amorphous Na2Si2O5, reaction Na-O + H2 → Na-H + H-O of one molecule with one Na-O bond, at one 2.24 Å bond picked as typical, with the attacked Na bonded to 5 O, and the leaving O to 1 Si and 3 Na at angles of 86°, 116° and 120° to the bond, with the molecule beside it, before it reacts | r2SCAN+rVV10 (remark: a learned potential made the glass; other bonds change too) | net atomic charge on the attacked Na (Bader) 0.88 e | partial charge (Bader) on the leaving O -1.60 e | Bader charge q of the attacking H from the incoming molecule -0.05 e | QTAIM charge of the transferred H atom 0.05 e